## (100) germanium with a 2×1 dimer reconstruction and every dimer atom singly Br-terminated, etch step (*Ge)GeBr3 → *GeBr + GeBr2(g) (GeBr2 leaving; once the site has reacted with 2 Br2), 1.28 nm² cell
r2SCAN+rVV10 results
remark: this method missed its lab check on desorption; includes the strain of a crowded layer; may include the relief of strain in an etched pit; other bonds change too
ΔE_rxn (to separated products): -0.21 eV
E_des of the gaseous product: 0.38 eV

## gas-phase electron-impact dissociative ionization e + ZrH2F → ZrHF⁺ + H + 2e
ωB97M-V//ωB97X-D3(BJ) results
remark: not checked against measurements
thermodynamic threshold energy at 0 K: 10.12 eV

## an adlayer of CH3 on Rh(211), 1.07 nm² cell
rev-vdW-DF2 results
surface work function at 7.5 adsorbates/nm²: 4.63 eV
adsorbate Bader charge, averaged over the adlayer, at 7.5 adsorbates/nm²: -0.16 e
surface work function at 8.4 adsorbates/nm²: 4.65 eV
adsorbate Bader charge, averaged over the adlayer, at 8.4 adsorbates/nm²: -0.17 e
surface work function at 9.4 adsorbates/nm²: 4.71 eV
adsorbate Bader charge, averaged over the adlayer, at 9.4 adsorbates/nm²: -0.15 e

## Y,Ge-codoped polar orthorhombic (Pca2_1) ZrO2 with Y on 12.5% and Ge on 6.25% of the cation sites and compensating vacancies on 3.12% of the O sites, stress-free, one quasi-random Zr26Y4Ge2O62 cell, single domain, axis 1 the long one and 3 along the polarization as counted from fluorite
HSE06 results
remark: not checked against measurements; the polar phase is strongly distorted
piezoelectric modulus d31: 1.3 pm/V
piezoelectric modulus d32: -2.0 pm/V
piezoelectric modulus d15: 1.8 pm/V
piezoelectric modulus d24: 14.6 pm/V

## diamond (C), Be_C, net spin 2 μB at charge 0 and 1 μB at charge -1
HISS results
remark: the spin is unsure; such values missed their lab check
free-to-bound emission linewidth at 0 K (electron capture in charge state 0): 0.50 eV
emission FWHM at 0 K for hole capture in charge state -1: 0.34 eV

## SiF3 adsorbed on Mo(321) precovered with 16.2 Si per nm², 1.11 nm² cell
r2SCAN+rVV10//rev-vdW-DF2 results
remark: the same calculation in rev-vdW-DF2 missed its lab check on clean surfaces
formation energy relative to HF(g), SiH4(g) and H2(g): -4.58 eV
change in E_ads with respect to the pristine surface (positive = less strongly bound): 1.24 eV

## r-TiAl2, r2SCAN structure
PBEsol + Boltzmann transport with a constant mean free path results
remark: not checked against measurements
transverse ordinary magnetoresistance Δρ/ρ_0 (three-axis mean, B × mean free path = 100 T·nm): 2.2 %
transverse ordinary magnetoresistance Δρ/ρ_0 (three-axis mean, B × mean free path = 1000 T·nm): 54 %
longitudinal orbital magnetoresistance Δρ/ρ at Bℓ = 100 T nm, averaged over three axes: 1.0 %
longitudinal orbital magnetoresistance Δρ/ρ at Bℓ = 1000 T nm, averaged over three axes: 26 %

## a-Si2N2O (NH2: 1.7 nm⁻², OH: 3.4 nm⁻², NH: 3.4 nm⁻²), reaction O-H* + MoCl5 → O-MoCl4* + HCl at a full inhibitor layer of (dimethylamino)trimethylsilane (bound by SiMe3(NMe2) + H* → SiC3H9* + C2H7N; 2.5 per nm²), less one molecule per cell,, 1.18 nm² cell, gas at 10 Pa
transition-state theory on rev-vdW-DF2//r2SCAN+rVV10 results
remark: not checked against measurements; an unconfirmed saddle; its edge-sharing tetrahedra may be unusually reactive; one patch of a glass that a learned potential made; the slab has a lower form; with estimated vibrations
base-10 logarithm of the per-site net rate in s⁻¹ at 250 °C, assuming no competing reactions: -3.9
base-10 logarithm of the per-site net rate in s⁻¹ at 400 °C, assuming no competing reactions: -3.8
base-10 logarithm of the per-site net rate in s⁻¹ at 550 °C, assuming no competing reactions: -3.7

## gas-phase dissociative ionization e⁻ + GeMe3(OMe) → GeMe2(OMe)⁺ + CH3 + 2 e⁻
PBE0-D3(BJ)//ωB97X-D3(BJ) results
remark: not checked against measurements
thermodynamic threshold energy at 0 K: 9.63 eV

## gaseous Zn2(C6H14NO)2(Et)2 in the saturated vapor over solid Zn2(C6H14NO)2(Et)2 (C6H14NO has SMILES CC([O-])CCN(C)C), molecular crystal, space group P-1, 2 formula units per primitive cell
r2SCAN-D4//rev-vdW-DF2 results
remark: the same calculation in rev-vdW-DF2 missed its lab check on differences between like compounds; melting and decomposition are ignored; this method overstates metal-organics' vapor pressures, on average over tenfold; the volume may be wrong, to judge by measurements
vapour-phase mole fraction at the temperature where the vapour pressure reaches 1 Torr: 1

## Al3Ta(110) slab with one Ti atom substituted at the Ta site 4.0 Å below its Al-terminated surface
RPBE on rescaled rev-vdW-DF2 geometries results
remark: the same calculation in rev-vdW-DF2 missed its lab check on pure metals
substitutional energy of Ti at the Ta site (μ_Ti and μ_Ta from the pure solids): -0.30 eV

## non-crystalline In–Ga–Zn oxide with [In]:[Ga]:[Zn] = 1:3:2, Ga atom (bonded to 4 O; 2.16 Å from the defect) at an O vacancy (charge +2; the missing O was bonded to 1 In and 2 Ga; nearest metals Ga at 2.2 Å, In at 2.6 Å, Ga at 3.0 Å, Zn at 3.4 Å and In at 3.5 Å)
r2SCAN results
remark: such values missed their lab check; a learned potential made the glass; includes a lasting rearrangement of the glass
nuclear quadrupole coupling constant C_Q of ⁷¹Ga: 13.6 MHz
quadrupolar asymmetry: 0.30

## non-crystalline In–Ga–Zn oxide with [In]:[Ga]:[Zn] = 3:1:1, O atom (bonded to 1 In and 2 Zn; to 1 In and 3 Zn without the defect; 1.68 Å from the defect) at an O vacancy holding two H (charge +2; as one H on metal and a hydroxyl; the missing O was bonded to 3 In; nearest metals In at 1.8 Å, In at 2.5 Å, In at 2.7 Å, Zn at 3.3 Å and In at 3.5 Å)
HSE06 on r2SCAN geometries results
remark: such values missed their lab check; a learned potential made the glass
¹⁷O QCC (C_Q): -4.46 MHz

## electron-induced loss of a singly charged chlorine cation from gas-phase GaCl3(NH3) leaving neutral GaCl2(NH3) and 2 free electrons
CCSD(T)//ωB97X-D3(BJ) results
remark: not checked against measurements
thermodynamic threshold energy at 0 K: 17.43 eV

## Si(100)-(2×1) with NH2-Si-Si-H dimers, all oriented the same way along the row, reaction N-H* + SiH2Cl2 → N-SiH2Cl* + HCl (first ligand exchange), 1.18 nm² cell
r2SCAN+rVV10 results
remark: the saddle covers only part of the step
zero-point correction to the activation barrier (from an intermediate): -0.12 eV
change in the transition-state energy on including ZPE, versus separated reactants: -0.08 eV

## gas-phase reaction Cr(CO)6 → Cr(CO)5 + CO
ωB97M-V//PBE0-D3(BJ) results
remark: this method missed its lab check
BDE at 298 K: 162.0 kJ/mol
reaction free energy at 298 K and 1 bar: 110 kJ/mol
reaction free energy at 500 K and 1 bar: 74 kJ/mol
reaction free energy at 700 K and 1 bar: 39 kJ/mol

## 2-atom Mo cluster on hydroxylated monoclinic HfO2(-111), with 2.3 terminal OH and 2.3 bridging OH per nm², lowest form found, unreacted with the surface
rev-vdW-DF2 results
remark: the same calculation in r2SCAN+rVV10 missed its lab check
cluster binding energy per atom vs. separated adatoms on the surface (positive = bound): 1.57 eV
energy cost of splitting off one atom as an isolated adatom: 3.14 eV
energy per atom relative to the bulk metal: 3.38 eV
cluster binding energy per atom with respect to atoms in vacuum (> 0 if bound): 3.38 eV

## interfacial B in the Mo(110)/N-TaN(0001) coincidence interface (N-terminated TaN, WC structure type), one solute atom per 1.05 nm², matched at 15:14 surface cells, rotated by 0.4°, TaN strained by 1.4% and -0.7%
r2SCAN results
remark: not checked against measurements; an idealized interface, with no sites tried inside the TaN; the fracture surfaces are metastable
interstitial-solute segregation energy to the TaN fracture surface from bulk molybdenum (negative for favorable segregation): -3.41 eV

## In–P oxidation by H2O2(aq) in InP modeled as the InCl2(H2O)-PH2 cluster, 3 further explicit waters, etchant at 1 mol/L, multistep oxidation
r2SCAN-D4/SMD//B3LYP-D4 results
remark: this method missed its lab check; the change with temperature is unreliable; the metal has fewer neighbors than in many solids, so may react far more easily than its film; the metal may hold too few waters; ωB97M-V's barriers on metals are below measured ones
common logarithm of the transition-state theory (TST) rate per bond per second in 1 molar etchant at 80 °C: 0.9

## ordered Ge0.25Si0.75 in P-4m2, W_i, an ordered alloy
HSE06 results
remark: a lower state may be missing; this method missed its lab check on levels
ZPL (e⁻ capture at q = +1): 0.58 eV
relaxation energy E_rel (electron capture, initial charge +1): 0.06 eV
vertical emission energy for radiative electron capture by the +1 state: 0.52 eV
free-to-bound emission linewidth at room temperature (electron capture in charge state +1): 0.13 eV

## gas-phase dissociative ionization e⁻ + ZnMe2(NMe3) → ZnMe2 + NMe3⁺ + 2 e⁻
B2GP-PLYP-D3(BJ)//ωB97X-D3(BJ) results
remark: not checked against measurements
thermodynamic threshold energy at 0 K: 8.12 eV

## reaction Mo((CH3)3CN)2(N(CH3)2)2(g) + 2/3 Si3H8(g) → MoSi2(s) + (CH3)3CNH2(g) + CH3C(CH2)CH3(g) + 2 CH3NCH2(g) + 19/6 H2(g) + 1/2 N2(g)
r2SCAN+rVV10//rev-vdW-DF2 results
remark: this method missed its lab check, putting depositions too far uphill
electronic energy of reaction: 0.64 eV
reaction free energy at 200 °C with each gas at 1 bar: -3.55 eV
reaction free energy at 300 °C with each gas at 1 bar: -4.33 eV
reaction free energy at 400 °C with each gas at 1 bar: -5.10 eV

## underdense amorphous InGaZnO4 of density 5.24 g/cm³, In atom (bonded to 5 O; 2.74 Å from the defect) at interstitial H (charge +1; as a hydroxyl; nearest metals Zn at 2.5 Å, In at 2.7 Å, Ga at 3.2 Å, Ga at 3.4 Å and Zn at 3.5 Å)
r2SCAN results
remark: such values missed their lab check, which had only other elements; a learned potential made the glass
¹¹⁵In nuclear quadrupole coupling constant (C_Q): 296 MHz
quadrupolar asymmetry: 0.50

## aqueous conversion of [In(C3H4N2)2(H2O)4]³⁺ (octahedral, singlet, ligand bound by 2 ring N, protonated at ring N ×2) to [In(C3H4N2)2(H2O)5]³⁺ (capped trigonal prismatic, singlet, ligand bound by 2 ring N, protonated at ring N ×2), balanced by liquid water; ligand, in any protonation state: pyrazole
ωB97M-V/SMD//B3LYP-D4 with 12 explicit outer waters and a learned potential's vibrations results
remark: not checked against measurements; unsure by about 10 kJ/mol
standard free energy change ΔG° at 25 °C: 17.0 kJ/mol

## tetragonal (P42/nmc) ZrO2 with Nb on 12.5% of the cation sites and N on 6.25% of the anion sites, stress-free, one quasi-random Zr28Nb4O60N4 cell
r2SCAN results
remark: the same calculation in r2SCAN+rVV10 missed its lab check
energy relative to the polar orthorhombic Pca2_1 phase: 22.1 meV per formula unit

## substitutional P on the Se site in freestanding 1T-PtSe2 monolayer
r2SCAN+rVV10 results
thermodynamically stable charge state with the Fermi level at mid-gap: 0.00 e

## Ni2Al3 in P-3m1, C_i, under 1 bar each of CH4 and H2, if no compound forms
RPBE on rescaled r2SCAN geometries results
remark: not checked against measurements
common logarithm of the equilibrium C-to-host atom ratio in solid solution at 100 °C: -45.3
common logarithm of the equilibrium C-to-host atom ratio in solid solution at 400 °C: -22.8
common logarithm of the equilibrium C-to-host atom ratio in solid solution at 800 °C: -12.1

## Ru in P6_3/mmc, free-standing (10-10) slab, 1.88 nm thick,, 16 atomic layers, both faces Ru-terminated and cut 0.78 Å above the next layer, 300 K, current along [1-210]
r2SCAN results
remark: not checked against measurements; magnetic here, unlike the bulk, perhaps spuriously; functionals differ widely on its moments
ballistic conductance per unit width G/W: 31.1 G₀/nm
ballistic conductance per unit cross-sectional area: 1.28 ×10¹⁵ S/m²
area-normalized ballistic conductance relative to bulk: 0.881
fraction of bulk conductivity at the same constant scattering time: 0.712
majority-spin fraction of the ballistic conductance: 51 %

## gaseous NbI2, name: niobium diiodide
binary-encounter-Bethe (BEB) theory on Hartree-Fock orbitals with an ωB97M-V threshold results
remark: not checked against measurements; Hartree-Fock's electronic state may differ from DFT's
total electron impact ionisation cross-section at 10 eV: 0.256 Å²
total electron impact ionisation cross-section at 12 eV: 1.81 Å²
total electron impact ionisation cross-section at 15 eV: 5.02 Å²
total electron impact ionisation cross-section at 20 eV: 9.00 Å²
total electron impact ionisation cross-section at 30 eV: 13.1 Å²
total electron impact ionisation cross-section at 50 eV: 15.3 Å²

## isolated neutral B–S diatomic system, lowest electronic state found, the interaction energy over the bare nuclei's repulsion
scalar-relativistic r2SCAN results
remark: not checked against measurements
screening function of the repulsive pair potential at 0.7 Å: 0.0554
screening function of the repulsive pair potential at 0.8 Å: 0.0406
screening function of the repulsive pair potential at 0.9 Å: 0.0276
screening function of the repulsive pair potential at 1 Å: 0.0165
screening function of the repulsive pair potential at 1.1 Å: 0.00784
screening function of the repulsive pair potential at 1.2 Å: 0.00149

## H atom transfer from adsorbed CH3CHC to the Al-terminated θ-CuAl2(001) surface, leaving CH2CHC*
RPBE//rev-vdW-DF2 results
activation energy (E_a) relative to the adsorbed reactant state: 1.04 eV

## *AlF3 → *AlF2 + *F on the Al/Ir-terminated IrAl(110) facet
harmonic transition-state theory on RPBE//rev-vdW-DF2 results
log10 k_fwd (s⁻¹) at 200 °C: 5.6
log10 k_fwd (s⁻¹) at 300 °C: 7.0
log10 k_fwd (s⁻¹) at 400 °C: 7.9
log10 of the reverse reaction rate per site in s⁻¹ at unit coverages and 300 °C: 11.2
log10 of the reaction probability per gas-surface collision at 300 °C: 0.0